Calculated properties

| Crystal | Symmetry | System | Method | Remark | Result |
|---|---|---|---|---|---|
| polar orthorhombic hafnia | Pca2<sub>1</sub> | F<sub>O</sub> defect, most favourable atomic arrangement for each defect charge | r2SCAN | not checked against measurements | ΔV<sub>rel</sub> (q = -1, E<sub>F</sub> = E<sub>V</sub>) 4.5 Å3; defect relaxation volume in charge state -1 at E<sub>F</sub> = E<sub>CBM</sub> 2.7 Å3; rate of change of the formation energy with equibiaxial tensile strain in (001), charge -1, Fermi level at the top of the valence band 11 meV/%; linear coefficient of E<sub>f</sub>(ε) for uniaxial stress in the [100] direction, ε > 0 in tension, charge state -1, ε<sub>F</sub> at the VBM 23 meV/% |
| Al<sub>3</sub>N<sub>4</sub>Y | Cm | Si<sub>i</sub> defect, ordered phase of the alloy | DD-RSH-CAM | the guest may have taken a host atom's site; this charge state isn't settled | shortest Si–N separation, defect charge +4 1.70 Å; shortest Si–N separation, defect charge +3 1.70 Å |
| one phosphorus atom incorporated on the iridium sublattice of IrSi at 0.8 Å below the silicon-terminated (011) face | - | phosphorus atom shifts off its nominal site on relaxing, crystal axes b < a < c | rev-vdW-DF2 | this method missed its lab check on pure metals; metastable, as the impurity lies lower away from the site | substitutional impurity formation energy (μ_P set by gaseous PH<sub>3</sub> minus 3/2 H<sub>2</sub>, μ_Ir by bulk solid Ir) 0.67 eV |
| GaN:Be (rock salt, 12.5 cation% Be, 4.17% of N sites vacant for charge compensation) | - | stress-free, Ga<sub>42</sub>Be<sub>6</sub>N<sub>46</sub> SQS supercell, one configuration | HSE06 on r2SCAN+rVV10 geometries | not checked against measurements | valence band edge relative to the wurtzite VBM, with levels aligned at the anions 0.15 eV; conduction-band offset relative to the wurtzite phase, aligned at the anions 0.32 eV |
| gaseous OsOF4 | - | name: tetrafluorooxoosmium | ωB97X-D3(BJ) | - | stockholder (Hirshfeld) charge on Os 0.86 e; stockholder (Hirshfeld) charge on O -0.11 e; q<sub>Hirshfeld</sub> per F atom -0.19 e |
| MoO2I adsorbed on Si-terminated tetragonal MoSi2(112) | - | - | r2SCAN+rVV10//rev-vdW-DF2 | the same calculation in rev-vdW-DF2 missed its lab check on binding energies; the surface itself rearranges | Gibbs free energy change on adsorption (harmonic) at 200 °C and 10 Pa -3.91 eV; Gibbs free energy change on adsorption (harmonic) at 300 °C and 10 Pa -3.60 eV; Gibbs free energy change on adsorption (harmonic) at 400 °C and 10 Pa -3.30 eV |
| H:Si(001)-2×1 | - | neutral Bi atom on Si's site, 2.36 nm² surface cell | rev-vdW-DF2//r2SCAN+rVV10 | r2SCAN+rVV10 missed its lab check | segregation energy from the ninth atomic layer to the top atomic layer, with that site's H gone to the gas as ½ H2 (negative if favourable) -1.77 eV |
| ZnTe (zinc telluride) | F-43m | Li on Zn's site at the coherent twin boundary on (111), rotation twin, q = -1 | r2SCAN | not checked against measurements | dopant segregation energy at the site closest to the fault plane, taken from the side of the polar fault with the lower dopant energy, negative values meaning segregation is favored -0.001 eV |
| amorphous In-Ga-Zn-O (In:Ga:Zn = 1:3:6) | - | O atom (bonded to 1 In and 3 Zn at 1.94 to 2.08 Å), defect-free, melt-quenched sample 2 | r2SCAN | such values missed their lab check; a learned potential made the glass | ¹⁷O quadrupolar coupling constant C_Q 1.37 MHz; η<sub>Q</sub> 0.77 |
| CdSe (cadmium selenide) | P6<sub>3</sub>mc | slip by 1/3[2-1-10] on (0001), shuffle set | HSE06 on r2SCAN geometries | not checked against measurements | unstable stacking fault energy γ<sub>usf</sub> with in-plane relaxation also allowed 479 mJ/m² |
| gaseous La(OH)2⁺ | - | singlet, cation of: dihydroxolanthanum | ωB97X-D3(BJ) | - | stockholder (Hirshfeld) charge on La 1.48 e; partial charge per OH ligand by Hirshfeld partitioning -0.24 e |
| the reaction Rh(CH2CHCHCH2)(Cp)* + O* → Rh(CH2CHCHCH2)* + cyclo[CH(O)CHCHCHCH]* on Rh(111) | - | - | harmonic transition-state theory on optB88-vdW//rev-vdW-DF2 | the same calculation in rev-vdW-DF2 missed its lab check on barriers; a lower path, on which other bonds change too, may exist; only an estimate, as no saddle converged | lg(k<sub>f</sub>/s⁻¹) at 200 °C, site-normalised, unit coverages -3.4; lg(k<sub>f</sub>/s⁻¹) at 300 °C, site-normalised, unit coverages -0.6; lg(k<sub>f</sub>/s⁻¹) at 400 °C, site-normalised, unit coverages 1.3; log10(k<sub>rev</sub>/s⁻¹) at 300 °C, per site at unit coverages 3.4 |